Simulation summary

fluorite calcium difluoride, fluorine vacancy complexed with an yttrium dopant on a calcium site, charge 0, atom: Y with 7 F at 2.29 to 2.50 Å, part of the defect by r2SCAN ΔSCF (remark: such values missed their lab check, which had only other elements; less sure, as charge may have moved towards the hole) => Y 3d binding energy minus that of yttrium substituting for calcium in charge state +1 -2.49 eV, final-state component of the Y 3d CLS (vs. Y_Ca with q = +1) -1.24 eV